DFT results

Formula  System  Functional  Remark  Result
bare Cu(100) slab  reaction HfCl4 → HfCl3* + Cl* at a full inhibitor layer of (dimethylamino)trimethylsilane (bound by SiMe3(NMe2) → SiC5H14N* + ½ H2; 2.0 per nm²), 1.01 nm² cell, gas at 10 Pa  transition-state theory on optB88-vdW//r2SCAN+rVV10  not checked against measurements; from a constrained structure, not a true saddle; the inhibitors move aside, over an unknown barrier; the product can fall back, so it assumes a further step that takes 1 s; the top may be a constrained point on the way into the layer; with estimated vibrations  log10 of the net turnover frequency in s⁻¹ at 150 °C, neglecting competing reactions -2.9; log10 of the net turnover frequency in s⁻¹ at 250 °C, neglecting competing reactions -4.6; log10 of the net turnover frequency in s⁻¹ at 350 °C, neglecting competing reactions -5.8
amorphous SiO₂ surface bearing 4.1 OH groups per nm²  reaction RuCpEt(CO)2 → Ru(C5H5)Et(CO)* + CO (RuCpEt(CO)2 = dicarbonyl(cyclopentadienyl)(ethyl)ruthenium), 1.45 nm² cell, gas at 10 Pa  transition-state theory on HSE06-D3(BJ)//r2SCAN+rVV10  r2SCAN+rVV10 missed its lab check on sticking probabilities; one patch of a glass that a learned potential made; the slab has a lower form; with estimated vibrations  log10 of the net turnover frequency in s⁻¹ at 150 °C, neglecting competing reactions -16.6; log10 of the net turnover frequency in s⁻¹ at 250 °C, neglecting competing reactions -13.6; log10 of the net turnover frequency in s⁻¹ at 350 °C, neglecting competing reactions -11.6; log10 of the net turnover frequency in s⁻¹ at 450 °C, neglecting competing reactions -10.0
bare Mo(110) slab  reaction MoO2Cl2 → MoO2Cl* + Cl* at a full inhibitor layer of trichloro(propyl)silane (bound by Si(nPr)Cl3 → SiC3H7* + 3 Cl*; 2.0 per nm²), less one molecule per cell,, 1.54 nm² cell, gas at 10 Pa  transition-state theory on r2SCAN+rVV10  not checked against measurements; an unconfirmed saddle; the inhibitors move aside, over an unknown barrier; the product can fall back, so it assumes a further step that takes 1 s; the reference layer relaxed to a lower form; with estimated vibrations  log10 of the net turnover frequency in s⁻¹ at 250 °C, neglecting competing reactions 2.0; log10 of the net turnover frequency in s⁻¹ at 400 °C, neglecting competing reactions 1.6; log10 of the net turnover frequency in s⁻¹ at 550 °C, neglecting competing reactions 1.3
bare W(110)  reaction [C2H3O2]* + MoO2Cl2 → Cl* + [C2H3O2]MoO2Cl* at a full inhibitor layer of acetic acid (bound by AcOH → C2H3O2* + ½ H2; 7.4 per nm²), less one molecule per cell,, 1.48 nm² cell, gas at 10 Pa  transition-state theory on optB88-vdW//r2SCAN+rVV10  not checked against measurements; from a constrained structure, not a true saddle; the product can fall back, so it assumes a further step that takes 1 s; with estimated vibrations  log10 of the net turnover frequency in s⁻¹ at 250 °C, neglecting competing reactions -12.8; log10 of the net turnover frequency in s⁻¹ at 400 °C, neglecting competing reactions -13.1; log10 of the net turnover frequency in s⁻¹ at 550 °C, neglecting competing reactions -13.3
a-Si₃N₄ slab terminated by NH₂ (4.3 nm⁻²) and NH (4.3 nm⁻²)  reaction [C4H7O2]* + Ru(EtCp)2 → EtCp* + [C4H7O2]Ru(EtCp) (Ru(EtCp)2 = bis(ethylcyclopentadienyl)ruthenium) at a full inhibitor layer of butanoic acid (bound by nPrCOOH + NH2* → C4H7O2* + NH3; 4.3 per nm²), 1.16 nm² cell, gas at 10 Pa  transition-state theory on ωB97M-V//r2SCAN+rVV10  not checked against measurements; from a constrained structure, not a true saddle; its edge-sharing tetrahedra may be unusually reactive; one patch of a glass that a learned potential made; the final products' energy is unknown; the slab has a lower form; with estimated vibrations  log10 of the net turnover frequency in s⁻¹ at 150 °C, neglecting competing reactions -89.6; log10 of the net turnover frequency in s⁻¹ at 250 °C, neglecting competing reactions -72.8; log10 of the net turnover frequency in s⁻¹ at 350 °C, neglecting competing reactions -61.3
amorphous HfO₂ surface bearing 6.7 OH groups per nm²  reaction O-[C3H9Si]* + Ru(EtCp)2 → O-Ru(EtCp)* + [C3H9Si]EtCp (Ru(EtCp)2 = bis(ethylcyclopentadienyl)ruthenium) at a full inhibitor layer of (dimethylamino)trimethylsilane (bound by SiMe3(NMe2) + H* → SiC3H9* + C2H7N; 2.5 per nm²), 1.19 nm² cell, gas at 10 Pa  transition-state theory on r2SCAN+rVV10  not checked against measurements; from a constrained structure, not a true saddle; one patch of a glass that a learned potential made; the final products' energy is unknown; with estimated vibrations  log10 of the net turnover frequency in s⁻¹ at 150 °C, neglecting competing reactions -51.6; log10 of the net turnover frequency in s⁻¹ at 250 °C, neglecting competing reactions -42.1; log10 of the net turnover frequency in s⁻¹ at 350 °C, neglecting competing reactions -35.6
amorphous Al2O3 with 7.2 OH per nm²  reaction C4H10O3P* + H* → C4H10 + HO3P* at a full inhibitor layer of butylphosphonic acid (bound by BuPO3H2 + OH* → PC4H10O3* + H2O; 5.4 per nm²), 1.11 nm² cell  transition-state theory on ωB97M-V//r2SCAN+rVV10  r2SCAN+rVV10 missed its lab check on layers' densities and losses; a higher saddle may lie on the way; one patch of a glass that a learned potential made; other bonds change too; the loss may only thin the layer; the slab has a lower form; with estimated vibrations  log10 of the net turnover frequency in s⁻¹ at 150 °C, neglecting competing reactions -26.2; log10 of the net turnover frequency in s⁻¹ at 250 °C, neglecting competing reactions -18.7; log10 of the net turnover frequency in s⁻¹ at 350 °C, neglecting competing reactions -13.6; log10 of the net turnover frequency in s⁻¹ at 450 °C, neglecting competing reactions -9.9
bare Ru(0001) slab  reaction AlMe3 → AlMe2* + Me* (AlMe3 = trimethylaluminium) at a full inhibitor layer of bis(dimethylamino)dimethylsilane (bound by SiMe2(NMe2)2 → SiC6H17N2* + ½ H2; 1.9 per nm²), less one molecule per cell,, 1.57 nm² cell, gas at 10 Pa  transition-state theory on optB88-vdW//r2SCAN+rVV10  not checked against measurements; an unconfirmed saddle; the product can fall back, so it assumes a further step that takes 1 s; with estimated vibrations  log10 of the net turnover frequency in s⁻¹ at 150 °C, neglecting competing reactions 4.0; log10 of the net turnover frequency in s⁻¹ at 250 °C, neglecting competing reactions 3.3; log10 of the net turnover frequency in s⁻¹ at 350 °C, neglecting competing reactions 1.9
bare TiN(100)  reaction WF6 → WF5* + F* at a full inhibitor layer of acetylacetone (enol) (bound by Hacac → C5H7O2* + ½ H2; 3.4 per nm²), less one molecule per cell,, 1.78 nm² cell, gas at 10 Pa  transition-state theory on r2SCAN+rVV10  not checked against measurements; from a constrained structure, not a true saddle; its electronic state is in doubt; the adsorbed precursor is ionized, so this holds only at about one per cell; the rate leaves out the wait in a deeper state, so may be far too fast; the top may be a constrained point on the way into the layer; with estimated vibrations  log10 of the net turnover frequency in s⁻¹ at 250 °C, neglecting competing reactions 4.1; log10 of the net turnover frequency in s⁻¹ at 400 °C, neglecting competing reactions 4.1; log10 of the net turnover frequency in s⁻¹ at 550 °C, neglecting competing reactions 4.0
Cu₂O(100) with 5.6 bridging OH/nm² (model of native copper oxide)  reaction [C4H9O3P]H* + Hf(NMe2)4 → [C4H9O3P]Hf(NMe2)3* + HNMe2 (Hf(NMe2)4 = tetrakis(dimethylamido)hafnium) at a full inhibitor layer of butylphosphonic acid (bound by BuPO3H2 + OH* → PC4H10O3* + H2O; 5.6 per nm²), 1.43 nm² cell, gas at 10 Pa  transition-state theory on r2SCAN+rVV10  not checked against measurements; from a constrained structure, not a true saddle; the final products' energy is unknown; with estimated vibrations  log10 of the net turnover frequency in s⁻¹ at 150 °C, neglecting competing reactions -62.0; log10 of the net turnover frequency in s⁻¹ at 250 °C, neglecting competing reactions -51.2; log10 of the net turnover frequency in s⁻¹ at 350 °C, neglecting competing reactions -43.8
amorphous WO3 with 4.1 OH per nm² (a model of tungsten's native oxide)  reaction O-H* + HfCl4 → O-HfCl3* + HCl at a full inhibitor layer of (dimethylamino)trimethylsilane (bound by SiMe3(NMe2) + H* → SiC3H9* + C2H7N; 2.7 per nm²), 1.46 nm² cell, gas at 10 Pa  transition-state theory on HSE06-D3(BJ)//r2SCAN+rVV10  not checked against measurements; from a constrained structure, not a true saddle; one patch of a glass that a learned potential made; the true top may be higher; with estimated vibrations  log10 of the net turnover frequency in s⁻¹ at 150 °C, neglecting competing reactions -16.9; log10 of the net turnover frequency in s⁻¹ at 250 °C, neglecting competing reactions -13.8; log10 of the net turnover frequency in s⁻¹ at 350 °C, neglecting competing reactions -11.7